DFT results

The recoil ejection of Si from the surface of Cl-terminated Si(111) (one Cl per surface Si atom) (Si kicked along the outward surface normal with 14.1 eV, bonded by 4 Si-Si bonds, 2.83 Å beneath the topmost atom, 1.15 nm² supercell, T = 0 K, single trajectory) was studied in r2SCAN molecular dynamics, where its potential energy gained by the system at time 5.56 fs equals 1.25 eV, its potential energy gained by the system at time 11.5 fs equals 3.02 eV, its potential energy gained by the system at time 16.82 fs equals 4.48 eV, its potential energy gained by the system at time 23.93 fs equals 6.59 eV, its potential energy gained by the system at time 32.14 fs equals 7.53 eV and its potential energy gained by the system at time 39.62 fs equals 7.73 eV.

The recoil ejection of HfCl4 from the surface of HCl-modified a-HfO$_2$ (7.5 HCl per nm² added to the bare surface) (recoil of 4.046 eV along the outward normal given to the entire HfCl$_4$ group with the ligands it shares with neighbours, 2 Hf–Cl and 2 Cl–Hf surface bonds, Hf 2.09 Å beneath the top atom, cell area 1.19 nm², 0 K, one trajectory) was studied in r2SCAN molecular dynamics (remark: may be off, as the trajectory didn't conserve energy well; a learned potential made the glass), where its potential energy gained by the system at time 34.3 fs equals 0.76 eV, its potential energy gained by the system at time 74.8 fs equals 1.40 eV, its potential energy gained by the system at time 125.8 fs equals 2.02 eV, its potential energy gained by the system at time 188.8 fs equals 2.44 eV, its potential energy gained by the system at time 272.8 fs equals 2.87 eV and its potential energy gained by the system at time 397.3 fs equals 2.46 eV.